amorphous HfO2 with 6.7 F per nm², reaction HfCl4 → HfCl3* + Cl* at a full inhibitor layer of aniline (bound by aniline → aniline*; 3.3 per nm²), 1.19 nm² cell; ωB97M-V//r²SCAN+rVV10 (remark: not checked against measurements; a surface atom is drawn up, over an unknown barrier; one patch of a glass that a learned potential made; the slab has a lower form); E(adsorbed products) − E(separated reactants) -0.82 eV